compound	system	theory	remark	result
a-HfO2 (6.7 OH/nm²) bearing O-Ru(C6H6)(chd·H)* formed by O-H* + Ru(C6H6)(chd) → O-Ru(C6H6)(chd·H)*	reaction Ru(C6H6)(chd·H)* + H2 → RuH(C6H6)(chd·H)* + H* (with that H on an atom that held the fragment), 1.19 nm² periodic slab model	HSE06-D3(BJ)//r2SCAN+rVV10	not checked against measurements; a barrierless path may exist; a lower path may exist; one patch of a glass that a learned potential made	energy barrier with respect to the adsorbed state 1.81 eV; ΔE‡ relative to the separated reactants 1.65 eV
H-terminated Si(110) (one H per top-layer Si atom)	reaction Ru(dmbd)(CO)3 → Ru(dmbd)(CO)2* + CO (Ru(dmbd)(CO)3 = tricarbonyl(2,3-dimethylbutadiene)ruthenium), 1.25 nm² periodic slab model	r2SCAN+rVV10	this method missed its lab check on barriers	energy barrier with respect to the adsorbed state 1.64 eV; ΔE‡ relative to the separated reactants 1.18 eV
bare Cu(111)	reaction Ru(chd)(CO)3 → Ru(CO)3* + chd* (Ru(chd)(CO)3 = tricarbonyl(1,3-cyclohexadiene)ruthenium) at a full inhibitor layer of pyridine (bound by pyridine → C5H4N* + ½ H2; 4.7 per nm²), less one molecule per cell,, 1.48 nm² cell	rev-vdW-DF2//r2SCAN+rVV10	not checked against measurements; the inhibitors move aside, over an unknown barrier	reaction energy to the adsorbed products, relative to the separated reactants -0.23 eV
clean (110) facet of Mo	reaction CH3O3S* + H2 → MeSO3H + H* at a full inhibitor layer of methanesulfonic acid (bound by MeSO3H → CH3SO3* + ½ H2; 5.9 per nm²), 1.54 nm² periodic slab model	optB88-vdW//r2SCAN+rVV10	r2SCAN+rVV10 missed its lab check on layers' densities and losses	reaction energy to the adsorbed products, relative to the separated reactants 0.26 eV; reaction energy from the separated reactants to the separated products 1.60 eV; energy required to desorb the gaseous product 1.34 eV